Computed values

When a substitutional Se impurity at the Sb site (Se_Sb) (site 1 of 3) in As₂Ga₇P₂Sb₃ (Cm) (1 in every 9 substituted) is calculated with PET-OMAD-S (machine-learned potential), the energy of substitution is -0.8 eV.
We ran PBEsol on a substitutional S impurity at the O site (S_O) in cubic perovskite O₃SiSr (1 in every 24 substituted) and found that its energy of substitution is 5.7 eV.
When a substitutional Al impurity at the Ga site (Al_Ga) in F₃GaH₃N (C2) (1 in every 6 substituted) is calculated with PET-OMat-S (machine-learned potential), the energy of substitution is -3.4 eV.
We ran HSE06 on a substitutional Zr impurity at the La site (Zr_La) in AuLaS₂ (Pbcm) (1 in every 8 substituted) and found that its energy of substitution is 3.3 eV.
When Ni substituting for Pt in pyrite-type PtP2 (Pa-3) (1 in 8) is calculated with PBEsol, the energy of substitution is 1.2 eV.
We ran PET-OMat-S (machine-learned potential) on a substitutional Au impurity at the Ni site (Au_Ni) in MgNi₄Ti (F-43m) (1 in every 16 substituted) and found that its energy of substitution is 0.3 eV.
When a substitutional Te impurity at the Zn site (Te_Zn) in zincite (OZn) (1 in every 18 substituted) is calculated with PET-OMat-S (machine-learned potential), the energy of substitution is 3.9 eV.
When Cd substituting for Hg (5-fold site) in HgTeO3 (P-1) (1 in 8) is calculated with SevenNet-l3i5+D3(BJ) (machine-learned potential), the energy of substitution is -1.7 eV.
When a substitutional Cu impurity at the Zn site (Cu_Zn) in Mg₂O₄SnZn (Pmm2) (1 in every 4 substituted) is calculated with PET-OMat-S+D3(BJ) (machine-learned potential), the energy of substitution is 1.9 eV.
When a substitutional Zn impurity at the Ni site (Zn_Ni) in Al₃Ni (Pnma) (1 in every 8 substituted) is calculated with PET-OMat-S (machine-learned potential), the energy of substitution is 2.1 eV.
When a substitutional Ni impurity at the Au site (Ni_Au) in AuMg₃ (P31m) (1 in every 18 substituted) is calculated with PBEsol, the energy of substitution is 1.4 eV.
When Ta substituting for Nb (next to 12 Co and 4 Nb) in TiNb3Co8 (P3m1) (1 in 9) is calculated with r2SCAN (remark: doubtful), the energy of substitution is -0.1 eV.
When Re substituting for Sr (6-fold site) in Sr3SiO5 (P4/ncc) (1 in 12) is calculated with HSE06, the energy of substitution is 7.3 eV.
When a substitutional Nb impurity at the Mo site (Nb_Mo) in ordered W₀.₇₅Mo₀.₂₅ (C2/m) (1 in every 8 substituted) is calculated with HSE06, the energy of substitution is -0.4 eV.
When a substitutional vanadium impurity at the Mo site in beta-Mn-type Al₂CMo₃ (1 in every 12 substituted) is calculated with HSE06 (remark: doubtful: the cells may differ in a second way, such as a distortion that only some of them made, so their differences needn't come from the stated change), the energy of substitution is -1.0 eV.
When a substitutional Se impurity at the S site (Se_S) (site 1 of 2) in IrKS₂ (R3m) (1 in every 14 substituted) is calculated with r2SCAN, the energy of substitution is 0.4 eV.
When a substitutional Co impurity at the Ni site (Co_Ni) in NiSi₂ (I4/mmm) (-0.75% biaxial strain in the (001) plane, 1/8 doping) is calculated with LDA, the energy of substitution is -0.7 eV.
We ran r2SCAN on a substitutional Hf impurity at the Sr site (Hf_Sr) (site 1 of 2) in BaCuSr₂ (R3m) (1 in every 14 substituted) and found that its energy of substitution is 1.6 eV.
We ran HSE06 on a substitutional Ag impurity at the Pd site (Ag_Pd) (site 3 of 4) in In₂NiPd₉ (P4/mmm) (1 in every 18 substituted) (remark: doubtful: it includes the strain energy of another functional's geometry) and found that its energy of substitution is 0.5 eV.
When a substitutional Cl impurity at the O site (Cl_O) (next to 1 Cd, 2 Mg and 1 Sn) in ordered Mg₁.₅Cd₀.₅SnO₄ (Imm2) (1 in every 16 substituted) is calculated with LAK (remark: doubtful: it includes the strain energy of another functional's geometry), the energy of substitution is 3.4 eV.
When a substitutional La impurity at the Sr site (La_Sr) in Ge₄IrPt₃Sr₂ (C222) (1 in every 6 substituted) is calculated with HSE06, the energy of substitution is -1.2 eV.
We ran PBEsol on a substitutional Au impurity at the In site (Au_In) in wurtzite AsIn (P6₃mc) (1 in every 18 substituted) (remark: doubtful) and found that its energy of substitution is 1.5 eV.
We ran PBEsol on F substituting for O in YAsO (Cm) (1 in 10) and found that its energy of substitution is 0.0 eV.
When a substitutional Cu impurity at the Hg site (Cu_Hg) in HgSe (P4₂/mnm) (1 in every 16 substituted) is calculated with PET-OMat-S (machine-learned potential), the energy of substitution is 0.4 eV.